DFT results

Calculations on tetragonal Sc$_{3}$RuLi$_{2}$ (P4/mmm) with DFT-LDA (remark: doubtful) yield a net spin moment of 0.00 μB per atom.
Calculations on rhombohedral BaCrF$_{6}$ (R$\bar{3}$m) with DFT (PBEsol) yield a net spin moment of 0.25 μB per atom.
With DFT (PBEsol), we obtain for Ru3CoNi2 (Pmmm) a net spin moment of 0.23 μB per atom.
With DFT-LDA, we obtain for orthorhombic VMnIrNi (Pmmm) (remark: doubtful) a net spin moment of 0.37 μB per atom.
Calculations on B2 NiMn (Pm-3m) with r2SCAN meta-GGA yield a net spin moment of 2.42 μB per atom.
Calculations on cubic HfIrCoAl (F$\bar{4}$3m) with TPSS yield a net spin moment of 0.25 μB per atom.
With HISS, we obtain for orthorhombic VO$_{2}$At (Cmcm) a net spin moment of 0.14 μB per atom.
Calculations on rhombohedral CsOsF$_{6}$ (R$\bar{3}$m) with MS-B86bl yield a net spin moment of 0.38 μB per atom.
With vdW-DF-cx, we obtain for monoclinic Mn$_{4}$S$_{3}$Te (Cm) (remark: not the ground state) a net spin moment of 2.44 μB per atom.
With mBEEF, we obtain for tetragonal CoNi$_{5}$ (P4/mmm) (+1.6% uniaxial strain along [110]) a net spin moment of 0.93 μB per atom.
Calculations on cubic Cs$_{2}$KMoF$_{6}$ (Fm$\bar{3}$m) with HSE06 hybrid DFT yield a net spin moment of 0.30 μB per atom.
Calculations on rhombohedral CdIrF$_{6}$ (R$\bar{3}$) with DFT (PBEsol) yield a net spin moment of 0.12 μB per atom.
Calculations on rhombohedral MgFeF$_{6}$ (R$\bar{3}$) with r2SCAN+rVV10 yield a net spin moment of 0.50 μB per atom.
With TPSS, we obtain for cubic MnPd$_{7}$ (Fm$\bar{3}$m) (remark: not the ground state) a net spin moment of 0.74 μB per atom.
With DFT-LDA, we obtain for monoclinic VCdI$_{4}$ (C2/m) a net spin moment of 0.50 μB per atom.
Calculations on VRuPtAu (Pmmm) with DFT (PBEsol) yield a net spin moment of 0.12 μB per atom.